Within LAK on r2SCAN geometries, an O atom (bonded to 2 Ga and 1 Zn at 1.80 to 2.06 Å) in a-InGaZnO4 obtained at a quenching rate of 270 K ps⁻¹ (defect-free quenched configuration #7) (remark: such values missed their lab check; a learned potential made the glass) is found to have an electric quadrupole coupling constant C_Q of the O-17 nucleus of 5.30 MHz.